Simulation summary

Calculations on Sc$_{3}$Na$_{4}$SbSe$_{8}$ (space group R$\bar{3}$m) with DFT-r2SCAN yield a calculated band gap in the presence of spin-orbit coupling of 1.51 eV.
With DFT-r2SCAN, we obtain for Ga$_{2}$Ru$_{3}$Hf (space group P$\bar{3}$m1) a maximum ρλ over the transport axes of 14.9 ×10⁻¹⁶ Ω m².
Calculations on Ce$_{4}$B$_{2}$N$_{5}$ (space group C2/m) with DFT-r2SCAN yield an elastic constant C$_{44}$ of 79.9 GPa, an elastic constant C$_{55}$ of 108 GPa, an elastic constant C$_{66}$ of 80.3 GPa, an elastic constant C$_{15}$ of -6.3 GPa, an elastic constant C$_{25}$ of -2.9 GPa and an elastic constant C$_{35}$ of 11.1 GPa.
With DFT-r2SCAN, we obtain for Ta6VFe5 (space group Cmmm) a spontaneous magnetization of 0.34 T and a spin polarization at the Fermi level of 17 %.
Calculations on BeNa$_{2}$H$_{4}$ (space group Pnma) with r2SCAN shifted to the HSE06 gap yield a direct-transition absorption onset at α = 1 × 10⁴ cm⁻¹ of 6.06 eV, a calculated offset of the absorption onset above the band gap of 0.50 eV, a direct-transition absorption onset at α = 10 × 10⁴ cm⁻¹ of 6.68 eV, a direct absorption coefficient at 589 nm of 0.00 per μm and an ideal solar cell efficiency for a 0.5 μm thick absorber with direct absorption only of 0.0 %.
Calculations on Rh$_{6}$ZrGe$_{4}$ (space group P$\bar{6}$m2) with DFT-r2SCAN yield a plasma energy ħω_p of 3.09 eV, a root-mean-square Fermi velocity of 3.91 ×10⁵ m/s, a ρλ of 21.7 ×10⁻¹⁶ Ω m², a plasma frequency along the direction where it is lowest of 2.75 eV, a largest principal value of ω$_{p}$ of 3.68 eV and a figure of merit ρλ along the optimal transport axis of 17.4 ×10⁻¹⁶ Ω m².
Calculations on the 99Ru Mössbauer spectrum of RuCaB$_{4}$ (space group Pbam) with DFT-r2SCAN yield a Ru isomer shift relative to Ru metal of -0.17 mm/s, a quadrupole coupling eQV_zz at the Ru site of -0.15 mm/s, an EFG V$_{zz}$ (Ru) of -1.99 ×10²¹ V/m² and an asymmetry parameter η of the Ru EFG tensor of 0.92.
Calculations on the 121Sb Mössbauer spectrum of Fr$_{8}$Sb$_{2}$Te (space group Immm) with r2SCAN+rVV10 yield a Sb isomer shift relative to InSb of 0.59 mm/s, a quadrupole coupling eQV_zz at the Sb site of 2.38 mm/s, an EFG V$_{zz}$ (Sb) of -5.43 ×10²¹ V/m² and an asymmetry parameter η of the Sb EFG tensor of 0.14.
Calculations on WO$_{3}$N$_{2}$H$_{4}$ (space group P3$_{2}$21) with r2SCAN+U+rVV10 yield a density of states effective mass for electrons of 11 m_0, an effective DOS N$_{c}$ (T = 300 K) of 9.2e+20 cm^-3, an E$_{CB2}$ − E$_{CB1}$ of 0.14 eV, an effective mass of a hole (m*$_{h}$) of 2.5 m_0, a hole DOS mass m$_{dh}$ of 2.2 m_0 and an effective valence band density of states (300 K) of 8.2e+19 cm^-3.
Calculations on AgIr$_{4}$B$_{3}$ (space group Pmmm) with DFT-r2SCAN yield an unscreened intraband plasma energy of 5.33 eV, a smallest principal value of unscreened ħω_p of 2.35 eV, a solar energy absorption of an opaque layer of 44 %, a T$_{lum}$ (film thickness 10 nm) of 30 %, a spectral width of the hyperbolic regime of 0.00 eV and a mean imaginary part of the interband dielectric function from 800 to 2500 nm of 26.
With DFT-r2SCAN, we obtain for MnSrOSe (space group P2$_{1}$/m) a density of states effective mass for electrons of 0.35 m_0, an effective DOS N$_{c}$ (T = 300 K) of 5.2e+18 cm^-3, an E(next same-spin CB) − E(lowest CB) of 0.43 eV, an effective mass of a hole (m*$_{h}$) of 3.6 m_0, a hole DOS mass m$_{dh}$ of 5.7 m_0 and an effective valence band density of states (300 K) of 3.4e+20 cm^-3.
Calculations on In$_{6}$Pd$_{4}$Sr (space group P$\bar{6}$m2) with DFT-r2SCAN yield an absorptive part of the interband relative permittivity at 3 eV of 7.7 and an absorptive part of the interband relative permittivity at 5 eV of 5.1.
With DFT-r2SCAN, we obtain for Ga$_{2}$Pd$_{2}$MgCa (space group P$\bar{3}$m1) (remark: metallic, and in good metals electrons carry most of the heat) an electron thermal conductivity k$_{e}$ at room temperature (WF law) of 51 W m⁻¹ K⁻¹, a Pugh's ratio B/G of 2.28, a speed of sound (longitudinal) of 4.38 km/s, a shear sound velocity of 2.31 km/s, a mean sound velocity v$_{m}$ of 2.58 km/s, a Debye temperature θ$_{D}$ of 287 K and a theoretical minimum κ$_{L}$ of 0.70 W m⁻¹ K⁻¹.
With r2SCAN+rVV10, we obtain for K2PaUTe4 (space group P2/m) an average Bader charge of K of 0.79 e, an average Bader charge of Pa of 1.76 e, an average Bader charge of U of 1.65 e and an average Bader charge of Te of -1.25 e.
With r2SCAN+rVV10, we obtain for SnTaTe2 (space group P63/mmc) an absorption cross section per particle volume (C$_{abs}$/V) for a small sphere immersed in water, 400 to 700 nm of 14 μm²/μm³ and an absorption cross section per particle volume (C$_{abs}$/V) for a small sphere immersed in water, 700 to 1350 nm of 6.9 μm²/μm³.
With r2SCAN+rVV10, we obtain for LaAs3S6 (space group P21/m) an energy above the ground-state hull of 79 meV/atom, a cohesive energy of 3.89 eV per atom and a density of 3.96 g/cc.